DFT results

| compound | space group | experimental value | functional | result |
|---|---|---|---|---|
| Y2FeRh2Ir2B4 | #69 | - | DFT (r2SCAN) | CIELAB lightness L* 78; a* 0.00; CIELAB b* (+ yellow, − blue) 8; colour coordinate C* (CIELAB) 8 |
| tetragonal La2CoO4 | #139 | - | r2SCAN+U | electron mass m* in the basal (ab) plane 0.52 m_e; electron effective mass m_e* along the c direction 0.80 m_e |
| SiTe2 | #14 | - | r2SCAN+rVV10 | average Bader charge of Si 0.87 e; average Bader charge of Te -0.43 e |
| Y3Al | #221 | - | DFT (r2SCAN) | magnetic moment 0.36 μ_B/atom |
| Y2AlCrO6 | #14 | - | r2SCAN+U | average Bader charge of Y 2.24 e; average Bader charge of Al 2.59 e; average Bader charge of Cr 1.85 e; average Bader charge of O -1.48 e |
| La6Mg2FeCo | #160 | - | DFT (r2SCAN) | zz component of the Fe electric-field-gradient tensor in its principal axis system -1.53 ×10²¹ V/m²; (V_xx − V_yy)/V_zz at the Fe site 0.01; zz component of the Co electric-field-gradient tensor in its principal axis system 0.27 ×10²¹ V/m²; (V_xx − V_yy)/V_zz at the Co site 0.06; magnitude of the Co quadrupole coupling constant 2.70 MHz; Co NQR frequency ν_NQR (highest line) 0.577 MHz |
| V6WCo | Pm-3 | - | DFT (r2SCAN) | volume-normalised absorption cross-section of a small spherical particle in water over 400–700 nm 10 μm²/μm³; volume-normalised absorption cross-section of a small spherical particle in water over 700–1350 nm 2.7 μm²/μm³ |
| AgBi2TaO6 | P21/c | - | DFT (r2SCAN) | 46 component of the elastic stiffness tensor in Voigt notation 4.1 GPa |
| Cu2NiSiO5 | #12 | - | r2SCAN+U | n(Cu 3d) per atom summed over filled states 9.2; occupied Cu 3d band centre relative to the VBM -2.38 eV; n(Ni 3d) per atom summed over filled states 8.2; occupied Ni 3d band centre relative to the VBM -3.54 eV; n(Si 3p) per atom summed over filled states 0.9; occupied Si 3p band centre relative to the VBM -5.73 eV |
| Ba2MgAu6Si | R-3m | - | DFT (r2SCAN) | DOS at the Fermi level (SOC included) 0.38 per eV per atom |
| FrNa2Cu3P2 | #166 | - | DFT (r2SCAN) | formation energy per atom -0.38 eV/atom |
| SrLaRhO4 | #107 | - | hybrid DFT (HSE06) | calculated energy band gap 1.51 eV |
| Y5ScAu6 | #71 | - | DFT (r2SCAN) | electronic DOS at the Fermi energy 0.53 per eV per atom |
| Na2Ce(CO3)(PO4) | #11 | - | r2SCAN+U | average Bader charge of Na 0.91 e; average Bader charge of Ce 2.22 e; average Bader charge of C 2.36 e; average Bader charge of P 3.85 e; average Bader charge of O -1.46 e |
| UHBr2 | #160 | - | hybrid DFT (HSE06) | calculated energy band gap 2.23 eV |
| TiO2 | #62 | TiO2 (phase not stated): cohesive energy = 6.47 eV per atom; TiO2 (tetragonal): density = 4.25 g/cm³ (theoretical (fully dense)) | DFT (r2SCAN) | ΔE_hull 67 meV per atom; cohesion energy 6.71 eV/atom; density 2.69 g/cm3 |
| Ca2LaBiN | #123 | - | r2SCAN+rVV10 | shortest Ca–N distance 2.46 angstrom; shortest La–N distance 2.51 angstrom; shortest La–Bi distance 3.49 angstrom |
| MgPd5Cu4 | #123 | - | DFT (r2SCAN) | volume-normalised absorption cross-section of a small spherical particle in water over 400–700 nm 20 μm²/μm³; volume-normalised absorption cross-section of a small spherical particle in water over 700–1350 nm 4.7 μm²/μm³ |
| Ca2MnIr4Ge3 | #115 | - | DFT (r2SCAN) | DOS at the Fermi level (SOC included) 0.38 per eV per atom |
| BaLa5S6 | #12 | - | r2SCAN+rVV10 | bandwidth of hyperbolic dispersion 0.00 eV; mean interband ε″ (800–2500 nm) 2.7 |
| Y8Co | P-62m | - | DFT (r2SCAN) | largest magnetic moment from the spin density integrated over an atomic sphere 1.19 μ_B |
| Na2MnSnS4 | #5 | - | r2SCAN+rVV10 | density of states effective mass for electrons 0.50 m_e; effective DOS N_c (T = 300 K) 9e+18 per cm³; separation between the lowest conduction band and the next one of the same spin 0.42 eV; effective mass of a hole (m*_h) 5.7 m_e; effective hole mass for density of states calculations 8.0 m_e; effective density of states in the valence band at 300 K 5.7e+20 per cm³ |
| V3MnAl2 | P4mm | - | DFT (r2SCAN) | site-projected magnetic moment of Mn 3.14 μ_B |
| BaAsH | #11 | - | r2SCAN+rVV10 | shortest As–H distance 1.54 angstrom; shortest Ba–H distance 2.88 angstrom |